r2SCAN gives Y2AgC (space group R-3m) a first-neighbor distance r(Y–C) of 2.50 Å and a first-neighbor distance r(Y–Ag) of 3.14 Å.